First-principles data

Q: What does r2SCAN+rVV10 give for trigonal HgInTeI (P3m1)?
A: The heat of formation is -0.4 eV per atom.